r2SCAN predicts that the (201) surface of TiMo2B2 [P4/mbm] (slab: large) has an energy of carbon adsorption with the regularized-restored SCAN (r²SCAN) functional of 1.71 eV, an energy of oxygen adsorption with the regularized-restored SCAN (r²SCAN) functional of -1.90 eV and a r2SCAN adsorption energy of C relative to that of O of 3.62 eV. r2SCAN predicts that rhombohedral K2Sn2O3 [R-3m] has a ρ_calc of 4.05 g/cc, a decomposition energy ΔEd (compound minus competing phases) of 6 meV atom⁻¹ and a crystal binding energy relative to isolated atoms of 3.95 eV per atom. In experiments on it, the density is 3.98 g/cm³ (rhombohedral). r2SCAN gives hexagonal Ru3Ge [P63/mmc] a ρ_calc of 11.27 g/cc, a decomposition energy ΔEd (compound minus competing phases) of 251 meV atom⁻¹, a crystal binding energy relative to isolated atoms of 5.58 eV per atom and a density of states at the Fermi level of 0.66 per eV per atom. PBEsol gives tetragonal Cu2Se [P43212] a shear elastic modulus of 32 GPa and a Young's modulus of 86 GPa.